compound & space group & theory & result \\
\hline
RhTeS2 & R-3m & DFT (r2SCAN) & Rh 4d orbital occupancy per atom 7.8; occupied Rh 4d band center relative to the Fermi level -3.24 eV; Te 5s orbital occupancy per atom 2.0; occupied Te 5s band center relative to the Fermi level -11.08 eV; Te 5p orbital occupancy per atom 3.8; occupied Te 5p band center relative to the Fermi level -2.97 eV \\
CsKCeS3 & C2/c & r²SCAN+rVV10 & Cs 5p orbital occupancy per atom 6.0; occupied Cs 5p band center relative to the valence band maximum -7.45 eV; K 3p orbital occupancy per atom 6.0; occupied K 3p band center relative to the valence band maximum -12.63 eV; Ce 5d orbital occupancy per atom 2.2; Ce 4f orbital occupancy per atom 1.0 \\
rhombohedral Li$_6$AmO$_6$ & R$\bar{3}$m & DFT (r2SCAN) & Am 6d orbital occupancy per atom 1.6; occupied Am 6d band center relative to the valence band maximum -3.35 eV; Am 5f orbital occupancy per atom 5.7; occupied Am 5f band center relative to the valence band maximum -1.69 eV; O 2p orbital occupancy per atom 5.0; occupied O 2p band center relative to the valence band maximum -2.23 eV \\
cubic ZrNiPdZn & F$\bar{4}$3m & DFT (r2SCAN) & Zn 3d orbital occupancy per atom 10; occupied Zn 3d band center relative to the Fermi level -7.22 eV \\
rhombohedral Ca$_2$MgZn$_9$ & R$\bar{3}$m & DFT (r2SCAN) & Zn 3d orbital occupancy per atom 10; occupied Zn 3d band center relative to the Fermi level -7.62 eV \\
monoclinic Y$_5$NbN$_6$ & C2/m & DFT (r2SCAN) & Y 4d orbital occupancy per atom 1.5; occupied Y 4d band center relative to the Fermi level -3.77 eV; Nb 4d orbital occupancy per atom 3.1; occupied Nb 4d band center relative to the Fermi level -4.14 eV; N 2p orbital occupancy per atom 4.1; occupied N 2p band center relative to the Fermi level -3.90 eV \\
Ag2NiGaF7 & Imma & r²SCAN+U & Ga 4p orbital occupancy per atom 0.5; occupied Ga 4p band center relative to the valence band maximum -5.59 eV; F 2p orbital occupancy per atom 5.6; occupied F 2p band center relative to the valence band maximum -4.22 eV \\
Zr2ZnGe & P21/m & DFT (r2SCAN) & Zr 4d orbital occupancy per atom 3.2; occupied Zr 4d band center relative to the Fermi level -1.59 eV; Zn 3d orbital occupancy per atom 9.9; occupied Zn 3d band center relative to the Fermi level -7.24 eV; Ge 4s orbital occupancy per atom 1.4; occupied Ge 4s band center relative to the Fermi level -8.98 eV \\